tetragonal Cs$_{2}$Se$_{4}$SnZn (space group I-42m, #121), (100) surface plane by r2SCAN+rVV10 -> γ$_{surf}$ 0.32 J/m²
CdSeS (space group Pmn21) by r2SCAN -> E$_{form}$ -0.43 eV/atom
tetragonal BiHf$_{3}$InOs$_{2}$ (space group I4/mmm, #139) by r2SCAN -> calculated density 14.24 g/cm³, signed distance to the hull of all other phases (positive above) 42 meV/atom, crystal binding energy relative to isolated atoms 6.23 eV/atom, total density of states (TDOS) at E$_{F}$ 0.23 per eV per atom
hexagonal CoTc$_{3}$ (space group P6$_{3}$/mmc, #194), (10-10) surface plane by RPBE (remark: on (10−10), next to Co and Tc) -> DFT-RPBE N$_{2}$ dissociation barrier starting from the gas-phase molecule 0.40 eV, DFT-RPBE N$_{2}$ dissociation barrier relative to the adsorbed molecule 1.01 eV, DFT-RPBE transition state energy for dissociative chemisorption of N$_{2}$ 0.40 eV, RPBE energy of N$_{2}$ fragments coadsorbed on neighboring sites -1.24 eV